Simulation summary

1. cluster of 6 Au atoms on Si(111) with each top Si atom bonded to one CH3, lowest form found, unreacted with the surface: rev-vdW-DF2 (remark: the same calculation in r2SCAN+rVV10 missed its lab check) per-atom energy with the bulk metal as zero 1.28 eV, binding energy per atom relative to free atoms (positive = bound) 2.09 eV, dissociation energy into adsorbed 4-atom and 2-atom clusters 2.31 eV, dissociation energy into adsorbed 3-atom and 3-atom clusters 3.22 eV
2. otherwise H-covered (0001) surface of 4H-SiC, reaction NH2* → NH* + H* (decomposition of an adsorbed fragment; the group's H moves to a surface Si atom that is two bonds from its site) at two neighbouring top atoms (Si-NH2 and bare Si), 0.98 nm² cell: rev-vdW-DF2//r²SCAN+rVV10 (remark: not checked against measurements) net energy change on reaction, ΔE 1.10 eV
3. CH2C on CO/Rh(111) at a precoverage of 6.0 CO/nm², 1.01 nm² cell: rev-vdW-DF2 net atoms-in-molecules (AIM) charge of the adsorbate -0.14 e, Δφ on adsorption -0.31 eV, highest-frequency harmonic mode of the adsorbate 3092 cm^-1
4. amorphous Ga-Zn oxide (Ga:Zn = 1:2), Zn atom (with a share of the trapped electrons; neighbours O at 2.00, 2.01 and 2.04 Å; nearest metal Ga at 2.36 Å; 4.55 Å from the defect) at interstitial H (charge -1; as a hydroxyl; nearest metals Ga at 2.3 Å, Ga at 2.5 Å, Ga at 2.6 Å, Zn at 3.1 Å and Zn at 3.1 Å): DFT-r2SCAN (remark: a learned potential made the glass; metals trap two of the electrons, and in HSE06 such forms are almost never as stable as charge +1) s-electron gain inside the atomic sphere vs. the same atom with no defect 0.14
5. bare Ru(0001), reaction HfCpCl3 → C5H4Cl3Hf* + H* (by C-H scission; HfCpCl3 = trichloro(cyclopentadienyl)hafnium), 1.01 nm² cell, gas at 10 Pa: transition-state theory on rev-vdW-DF2//r²SCAN+rVV10 (remark: this method missed its lab check on sticking probabilities; assumes that the H is carried off; the adsorbed molecule has a nearly broken bond) log10 of the net rate per site in s⁻¹ at 150 °C, ignoring competing reactions 1.2, log10 of the net rate per site in s⁻¹ at 250 °C, ignoring competing reactions 3.4, log10 of the net rate per site in s⁻¹ at 350 °C, ignoring competing reactions 4.0, log10 of the net rate per site in s⁻¹ at 450 °C, ignoring competing reactions 4.0
6. W self-diffusion in bulk bcc W: DFT-PBEsol (remark: the same calculation in r2SCAN missed its lab check) sum of migration energy and any defect formation energy 5.15 eV
7. CH3C(CH3)N adsorbed on Mo(110): rev-vdW-DF2 nearest surface Mo distance from adsorbate C 2.30 Å, nearest surface Mo distance from adsorbate N 2.06 Å, d(C–C) in the adsorbate 1.51 Å, d_C–N of the adsorbed species 1.39 Å
8. Nb segregated to the coincidence interface between Mo(110) and Ru(0001), most stable site, one solute atom per 1.05 nm², matched at 15:16 surface cells, rotated by 24.7°, Ru strained by 3% and 0.9%: DFT-r2SCAN (remark: an idealized interface, with no sites tried inside the Ru) shortest Nb–Ru interatomic distance involving the solute 2.59 Å, shortest Nb–Mo interatomic distance involving the solute 2.74 Å, Bader charge of solute Nb 0.88 e, Voronoi atomic volume of segregated Nb 16.2 Å^3
9. gas-phase reaction Al(N(CH3)2)3 → Al(N(CH3)2)2 + N(CH3)2: PBE0-D3(BJ) (remark: not checked against measurements) enthalpy of reaction at 298 K 364.7 kJ/mol, ΔS at 298 K and 1 bar 207 J/(mol K)
10. Si(NH2)2(OH)-N(SiH3)2 + H3PO4 reaction in water (Si–N bond breaking, silicon nitride cluster model), 3 further explicit waters, etchant at 1 mol/L, associative path: r²SCAN-D4/SMD//B3LYP-D4 (remark: this method missed its lab check; the change with temperature is unreliable; probably overstates the barrier, as another protonated group would leave first; ωB97M-V's Si-N barriers are far below those from measured etch rates) log10 of the per-bond transition state theory rate in s⁻¹ at 80 °C in 1 M etchant 5.5, log10 of the per-bond transition state theory rate in s⁻¹ at 160 °C in 1 M etchant 6.8
11. gaseous AlMe3(thf), name: trimethyl(tetrahydrofuran)aluminium: binary-encounter-Bethe (BEB) theory on Hartree-Fock orbitals with an ωB97M-V threshold (remark: not checked against measurements) maximum total electron-impact ionization cross section 23.6 Å², electron impact energy at maximum σ_ion 73 eV
12. the gas-phase dissociative ionization e⁻ + Si(SiCl3) → Si⁺ + SiCl3 + 2 e⁻: r²SCAN-D4//ωB97X-D3(BJ) (remark: not checked against measurements) thermochemical reaction threshold ΔE(0 K) 11.00 eV
13. amorphous mixed oxide of indium, gallium and zinc in the atomic proportions 2:3:1, In atom (bonded to 5 O; 2.84 Å from the defect) at an O vacancy (charge +2; the missing O was bonded to 1 In, 1 Ga and 1 Zn; nearest metals In at 2.8 Å, Zn at 2.9 Å, Ga at 3.1 Å, In at 3.3 Å and Ga at 3.5 Å): HSE06 on r²SCAN geometries (remark: such values missed their lab check, which had only other elements; a learned potential made the glass; includes a lasting rearrangement of the glass) C_Q (e²qQ/h) of ¹¹⁵In 490 MHz
14. α-quartz SiO2, v_O–Ge_Si pair, charge 0: DFT-r2SCAN Bader atomic charge at a single O site (distance to defect centre: 3.3 Å) -1.63 e, Bader atomic charge at a single O site (distance to defect centre: 3.4 Å) -1.63 e, Bader atomic charge at a single O site (distance to defect centre: 3.5 Å) -1.63 e, average net Bader charge of 2 silicon atoms at a distance of 3.6 Å from the defect centre 3.25 e, Bader atomic charge at a single O site (distance to defect centre: 3.7 Å) -1.63 e, Bader atomic charge at a single Si site (distance to defect centre: 4.0 Å) 3.26 e
15. bare monoclinic HfO2(-111), reaction MoCl5 → MoCl4* + Cl* (dissociative adsorption), 1.31 nm² cell: HSE06-D3(BJ)//r²SCAN+rVV10 (remark: r2SCAN+rVV10 missed its lab check on barriers) activation barrier relative to the adsorbed state 0.16 eV, transition-state energy relative to the separated reactants -3.65 eV, activation energy for the back reaction 0.47 eV
16. single Ti adatom at a densely packed step edge of Cu(100): transition-state theory on PBEsol with r²SCAN+rVV10's prefactor (remark: the same calculation in r2SCAN+rVV10 missed its lab check on barriers; the prefactor is assumed, and may be tenfold off) rate constant k(25 °C) per path for descent of the step by the exchange mechanism 2.3e+06 s⁻¹, rate constant k(100 °C) per path for descent of the step by the exchange mechanism 4e+07 s⁻¹, rate constant k(250 °C) per path for descent of the step by the exchange mechanism 1e+09 s⁻¹, rate constant k(400 °C) per path for descent of the step by the exchange mechanism 6.3e+09 s⁻¹
17. a single Cu adatom on bare monoclinic ZrO2(-111), unreacted with the surface: HSE06+D3(BJ)//r²SCAN+rVV10 (remark: the same calculation in r2SCAN+rVV10 missed its lab check) −E_ads, relative to the free atom (positive for stable adsorption) 1.27 eV
18. c-BN, point defect H_i, charge -1: DFT-r2SCAN Bader atomic charge at a single B site (distance to defect centre: 1.2 Å) 2.10 e, average net Bader charge of 3 boron atoms at a distance of 1.6 Å from the defect centre 2.19 e, average net Bader charge of 6 nitrogen atoms at a distance of 1.9 Å from the defect centre -2.21 e, average net Bader charge of 5 boron atoms at a distance of 3.0 Å from the defect centre 2.20 e, Bader atomic charge at a single N site (distance to defect centre: 3.2 Å) -2.15 e, average net Bader charge of 3 boron atoms at a distance of 3.9 Å from the defect centre 2.20 e
19. gas-phase reaction CH3N(CH3)CH2CH2NCH2 → CH3N(CH2)CH3 + CH2NCH2: a collision-limit estimate on PBE0-D3(BJ) with Lindemann falloff (remark: not checked against measurements) upper-limit log10 k (k in s⁻¹) at 300 °C with 100 Pa of N2 as bath gas -4.2
20. an isolated pair of neutral Ge and In atoms, lowest electronic state found, head-on collision, by centre-of-mass energy: scalar-relativistic r²SCAN (remark: not checked against measurements) r_min at 1 eV 1.954 Å, r_min at 3 eV 1.833 Å, r_min at 10 eV 1.622 Å, r_min at 30 eV 1.384 Å, r_min at 100 eV 1.118 Å, r_min at 300 eV 0.889 Å
21. gaseous RuClBr3, name: tribromochlororuthenium: r²SCAN-D4//ωB97X-D3(BJ) (remark: not checked against measurements; a ground state's spin is unsure) adiabatic electron affinity (AEA) 3.81 eV, vertical photodetachment energy of the anion 4.08 eV
22. PdAl in P2_13, No. 198, point defect v_Al: LAK + defect scattering theory (remark: not checked against measurements) residual resistivity per atomic percent in the dilute limit 48.8 μΩ cm per at.%
23. GeTe in R3m, No. 160, polar rhombohedral structure, in tension along [0001], other stresses relaxed: DFT-r2SCAN (remark: not checked against measurements; the functionals may not fail in the same way) critical engineering strain εc at peak tensile stress 11 %
24. reduced-density amorphous InGaZnO4 (ρ = 5.53 g cm⁻³), O atom (bonded to 2 In and 2 Ga; 2.74 Å from the defect) at an O vacancy holding one H (charge -1; as H on metal; the missing O was bonded to 3 In and 1 Ga; nearest metals Zn at 1.4 Å, In at 1.8 Å, In at 2.3 Å, Ga at 3.0 Å and Ga at 3.5 Å): HSE06 on r²SCAN geometries (remark: such values missed their lab check; a learned potential made the glass; metals trap two of the electrons, and in HSE06 such forms are almost never as stable as charge +1; includes a lasting rearrangement of the glass; the sign means little, as η is near 1) NQCC C_Q for ¹⁷O -3.31 MHz
25. CH3NH* ⟶ CH3N* + H* at the Al-terminated (110) facet of γ-phase TiAl: rev-vdW-DF2 breaking N-H bond distance at the TS 1.33 Å, ν_imag of the transition state (magnitude, slab frozen) 1201 cm^-1, Bader charge on the adsorbate in the transition state (net) -1.45 e, ZPE correction to the forward barrier -0.19 eV
26. amorphous In-Ga-Zn oxide (In:Ga:Zn = 1:3:2), nearest metal to an H on metal at an O vacancy holding one H (charge -1; with two electrons trapped on metals): LAK on r²SCAN geometries (remark: such values missed their lab check; a learned potential made the glass; some sites may ionize in a larger cell; some sites include a lasting rearrangement of the glass; most sites are probably less stable than at charge +1) mean absolute ⁷¹Ga quadrupolar coupling constant C_Q over 10 sites where that atom is Ga 20.4 MHz, minimum absolute ⁷¹Ga quadrupolar coupling constant C_Q among 10 sites where that atom is Ga 9.1 MHz, greatest absolute value of e²qQ/h (C_Q) for ⁷¹Ga among 10 such sites occupied by gallium 29.5 MHz, 1σ spread in the absolute ⁷¹Ga quadrupole coupling constant C_Q across 10 sites where the atom is Ga 7.3 MHz, size of the quadrupole coupling C_Q of ⁷¹Ga (mean over the 7 sites where it's bonded to 3 O and 1 H) 23.2 MHz, size of the quadrupole coupling C_Q of ⁷¹Ga (mean over the 3 sites where it's bonded to 4 O and 1 H) 13.9 MHz
27. Tc–Ir pair (neutral atoms, isolated), lowest electronic state found, spin-unrestricted: scalar-relativistic MP2 (remark: less sure, as one determinant describes the pair poorly; unlike r2SCAN's) net number of unpaired spins at a separation of 1.8 Å 0.00
28. amorphous Si3N4 with 4.3 NH2 and 4.3 NH per nm², reaction Ru(tmm)(CO)3 → Ru(tmm)(CO)2* + CO (Ru(tmm)(CO)3 = tricarbonyl(trimethylenemethane)ruthenium) at a full inhibitor layer of HCOOH (bound by HCOOH + NH2* → CHO2* + NH3; 4.3 per nm²), less one molecule per cell,, 1.16 nm² cell, gas at 10 Pa: transition-state theory on HSE06-D3(BJ)//r²SCAN+rVV10 (remark: not checked against measurements; an unconfirmed saddle; its edge-sharing tetrahedra may be unusually reactive; one patch of a glass that a learned potential made; the slab has a lower form; with estimated vibrations) log10 k_fwd (k_fwd in s⁻¹, adsorbed reactant) at 250 °C -2.2
29. the aqueous cleavage of the Ge-Ge bond of Ge(OH)2-Ge on an edge of a ten-atom cage cut from germanium and capped with H, as on a (100) face (a cluster model of germanium) by HF, 3 further explicit waters, etchant at 1 mol/L, associative path: PBE0-D3(BJ)/SMD//B3LYP-D4 (remark: this method missed its lab check) G(reactant complex) − G(separated reactants) at 25 °C 6.3 kJ/mol, ΔG(separated reactants → TS1) for Ge-F formation with 2 H transfers at 25 °C 69.5 kJ/mol, ΔG for forming the first intermediate, an adduct, from the separate reactants at 25 °C 70.2 kJ/mol, ΔG(separated reactants → TS2) for Ge–Ge bond cleavage at 25 °C 116.9 kJ/mol, Gibbs free energy change at 25 °C from the separated reactants to the second intermediate, with the bond broken and a new group bonded to the central atom 112.9 kJ/mol, Gibbs energy at 25 °C of the third reaction intermediate (bond broken, new group bonded to the center) minus that of the separated reactants 120.9 kJ/mol
30. Ta in Im-3m, No. 229, Cl–vacancy complex, Cl next to 5 Ta: DFT-r2SCAN minimum Cl-Ta distance 2.52 Å, Cl offset from the closest perfect-lattice Ta position (a vacancy) 0.90 Å
31. the gas-phase dissociative ionization e⁻ + OsF5 → OsF4⁺ + F + 2 e⁻: PBE0-D3(BJ)//ωB97X-D3(BJ) (remark: not checked against measurements; a ground state's spin is unsure) thermochemical reaction threshold ΔE(0 K) 14.24 eV
32. Si–H bond scission by HF2⁻(aq) in the SiGe model cluster Si(GeH3)2F–H, 3 further explicit waters, etchant at 1 mol/L, associative path: r²SCAN-D4/SMD//B3LYP-D4 (remark: this method missed its lab check; the change with temperature is unreliable; B3LYP-D4 and ωB97M-V disagree, so the saddle may be misplaced) log10 of the per-bond transition state theory rate in s⁻¹ at 80 °C in 1 M etchant 4.9